Computed values

CaFPt (R-3m, no. 166)
functional: PBEsol
wavenumber of the lowest-lying optical phonon at the Brillouin zone centre (negative if imaginary): 59.18 cm-1

ClF<sub>2</sub>Li (P6<sub>3</sub>/mmc, no. 194)
functional: GAM
wavenumber of the lowest-lying optical phonon at the Brillouin zone centre (negative if imaginary): -59.79 cm-1